Simulation summary

PBEsol on r²SCAN+rVV10 geometries gives an unsupported w-GaN(0001) film (P6_3mc, 7 cation layers) (2×2 cell (35 Å²), OH⁻ on the +P face and H⁺ on the −P face, 3 each, 1 In-for-Ga substitution(s) in the middle layers) (remark: not checked against measurements) a solution energy (taking up wurtzite InN and giving off wurtzite GaN) of 0.474 eV per In.
one-shot HSE06 on r²SCAN+rVV10 orbitals and geometries gives an unsupported w-ZnO(101̄0) film (P6_3mc, 6 cation layers) (2×1 surface cell, unpassivated surfaces, 1 In_Zn and 1 N_O co-doping per 34 Å² supercell, dopants in the next-to-outermost cation layer) (remark: not checked against measurements) a solution energy (taking up bixbyite In2O3 and NH3 and giving off wurtzite ZnO and H2O) of 1.860 eV per In.